{"compound": "Zn2VN3", "space_group": "Cmc21", "system": "C at the N position, 4a site at (0, 0.35, 0.85)", "method": "r2SCAN with HSE06 band edges", "(-/0) level relative to the valence band maximum [eV]": 0.94, "(-/0) level's depth below the conduction band minimum [eV]": 1.41}
{"compound": "corundum (Al2O3)", "system": "Zn at the Al position complexed with the Al vacancy", "method": "PBE0", "remark": "Zn_Al–v_Al(-4) may not be converged; Zn_Al–v_Al can rearrange into a lower defect", "(4-/3-) level relative to the valence band maximum [eV]": 3.00}